Sr2CuAuP2 [No. 187] by r²SCAN -> calculated SOC-corrected band gap 0.00 eV